Calculated properties

formula; case; method; remark; net Bader charge of the reacting Al atom at the TS [e]
OH-terminated amorphous Al2O3 (7.2 OH nm⁻²); "reaction O-H* + AlMe2(OiPr) → O-AlMe2* + iPrOH (AlMe2(OiPr) = isopropoxodimethylaluminium) at a full inhibitor layer of bis(dimethylamino)dimethylsilane (bound by SiMe2(NMe2)2 + H* → SiC4H12N* + C2H7N; 1.8 per nm²), less one molecule per cell,, A = 1.11 nm² per cell"; r2SCAN+rVV10; "one patch of a glass that a learned potential made; the slab has a lower form"; 2.47